Simulation summary

[DFT-r2SCAN] Bi2 C1 Nb2 (space group R3̄m): ρ = 9.51 g cm⁻³, cohesive energy per atom = 5.33 eV/atom, total DOS at the Fermi energy = 0.45 per eV per atom
[DFT-HSE06] thortveitite-type indium digermanate: computed minimum vertical gap between the valence and conduction bands = 3.82 eV, computed band gap including spin-orbit coupling = 3.82 eV [expt.: band gap = 4.43 eV]
[r2SCAN, against HSE06's band edges] Be2SnSiAs4 (space group I-4), Mn on Si's site: donor depth below E_c = 1.31 eV, E_A − E_V = 0.39 eV, deepest defect energy level (above the VBM or below the CBM, whichever is closer) = 0.39 eV, peak emission energy E_em of the defect = 0.75 eV, classical energy barrier to non-radiative capture at the defect = 0.78 eV
[r2SCAN+rVV10] potassium hexafluorouranate(IV) (space group P6̄2m): maximum local magnetic moment = 1.70 μB, μ_0M = 0.00 T, magnetic energy difference ΔE = E_other − E_FM (lowest-energy other order) = -5 meV per magnetic atom
[DFT-r2SCAN] Ga3 Ni2(022̄1) slab (space group P3̄m1), NSP calculation: surface formation energy = 1.51 J m⁻²
[the study of a defect (r2SCAN, against HSE06's band edges)] AgGeSiP3 (space group Cm), interstitial O: defect formation energy for a midgap Fermi level, minimized over the allowed atomic chemical potentials = 1.90 eV, formation energy of the interstitial with the Fermi level at midgap, referenced to the pure element = -2.46 eV
[DFT-r2SCAN] La1 Pt1 Si1 (space group P2₁3): bulk modulus B = 113 GPa
[DFT-r2SCAN] Lu17Al6VO36 (space group P1): cell volume per atom = 12.2 Å^3/atom
[DFT-r2SCAN] Au1 Cd1 Sr1 (space group Pnma): E_f = -0.65 eV/atom
[r2SCAN+rVV10] PbHg2I6 (space group C2/m): bulk modulus B = 13 GPa
[r2SCAN+rVV10] La2Ni2Cd (space group Cmmm): magnetization M = 0.00 μB per atom
[r2SCAN+U] Ba24NiV7O40 (space group I-4m2): cell volume per atom = 17.5 Å^3/atom
[DFT-r2SCAN] Ba2 Ir1 O5 (space group Pnma): E_f = -2.07 eV/atom
[DFT-r2SCAN] Fe7 Pt6 (space group R3̄m): bulk modulus B = 211 GPa
[DFT-r2SCAN] Be1 Ge1 Nb2 (space group P2₁/m): bulk modulus B = 186 GPa
[DFT-r2SCAN] C3 Nb2 V2 (space group C2/m), F interstitial (Fᵢ): F binding energy (one added atom) = 2.32 eV, volume occupied by a single inserted F atom = 7.7 Å3, net spin moment change of the simulation cell after inserting one fluorine atom = 0.00 μB